DFT results

PET-MAD-S 1.6 (machine-learned potential) predicts that ordered BaSrZn0.5Cd0.5 (space group Amm2, No. 38) has an E_form of -0.2 eV atom⁻¹.
GFN1-xTB (tight binding) predicts that ordered AlP0.25As0.5Sb0.25 (space group P-42m, No. 111) has an isotropic shear modulus μ (Hill approximation) of 25.37 GPa, a Young's modulus (Voigt–Reuss–Hill average) of 67.92 GPa, an elastic constant C11 of 93.34 GPa, an elastic constant C12 of 57.54 GPa, an elastic constant C13 of 58.64 GPa and an elastic constant C33 of 95.37 GPa.
DFT-PBEsol gives AgCdPO4 (space group I-4, No. 82) a Debye temperature derived from elastic moduli of 189.8 K.
PET-OMAD-S (machine-learned potential) predicts that Al3PtRh2 (space group P4/mmm, No. 123) (remark: without LO-TO splitting) has a highest-frequency Γ mode without LO–TO splitting of 355 1/cm.